a single Rh adatom at a B step (with a triangular microfacet), with Al in every second site of its edge, of Rh(111) by DFT (PBEsol) (remark: the adatom is metastable, as it's lower once it enters or rearranges the surface; the added element's arrangement is assumed) → total-energy difference, adatom at the base of the step minus adatom on the terrace -1.032 eV